According to r2SCAN, AuSbAs [P213] has a total magnetic moment per atom of 0.00 μ_B/atom. At the r2SCAN+rVV10 level, ordered Sn0.5Ge0.5Te [R3m] shows a lattice thermal conductivity along the a axis at 300 K from the Boltzmann transport equation with r2SCAN of 1.97 W/(m K), a r2SCAN lattice thermal conductivity κL in the b direction at 300 K from the phonon Boltzmann equation of 1.97 W/(m K), a lattice thermal conductivity κL in the c direction at 300 K from the phonon BTE with the r2SCAN functional of 1.43 W/(m K), a mean free path above which phonons carry half of the heat at 300 K (Boltzmann transport, r²SCAN) of 7.0 nm, an average LTC at 300 K excluding isotope scattering, from r2SCAN Boltzmann transport calculations of 1.81 W/(m K) and a Γ_4ph/Γ_total of heat-carrying phonons at 300 K (r2SCAN, BTE) of 18.0 %. According to r2SCAN, TaRuSi [Ima2] has a mean atomic volume of 14.5 Å³ per atom. At the PBEsol level, the (211) surface of Zr2Ge [I4/mcm] shows an electron work function of 4.08 eV. According to HSE06, Sr3TaAs3O [Pnma] has a calculated direct band gap of 1.91 eV, a volumetric mass density of 5.07 g cm⁻³ and an energy relative to competing phases of -65 meV atom⁻¹. At the perturbation theory (r2SCAN) level, Bi2Te2Se [R-3m] (temperature: 600, bands: hse06, carriers: holes, doping: 19) shows an optical dielectric constant (AMSET input) of 19.8. At the r2SCAN level, MgB [R-3m] shows a ΔEf of -0.13 eV atom⁻¹. At the r2SCAN level, a (111)-oriented surface of Ca2HoTaO6 [P21/c] shows a surface energy per unit area of 1.32 J m⁻². According to r2SCAN, for the best-conducting or the mean polarisation, Cr5B3 [I4/mcm] (remark: above a zero of ε1 at 2.01 eV that is too damped to count) has a lowest plasmon energy (best-conducting or mean polarization) of 13.15 eV. According to r2SCAN+rVV10, a (111)-oriented surface of Cu2MgSiSe3S [Cm] has a surface energy per unit area of 0.65 J m⁻². At the r2SCAN+DMFT at 600 K with a fixed double counting, paramagnetic, with an assumed rate for phonons level, SrMnSb2 [P4/nmm] (remark: with mostly assumed scattering) shows a DMFT resistivity at 600 K of 42 μΩ cm. At the r2SCAN level, a (001)-oriented surface of Ba3IrO5 [Immm] shows a surface energy per unit area of 0.73 J m⁻².